First-principles data

compound  space group  case  functional  remark  highest phonon wavenumber at q = 0 (without LO–TO splitting) [1/cm]
HgGaAlS3Se  P1  -1% (010) biaxial strain  r2SCAN  without LO-TO splitting  447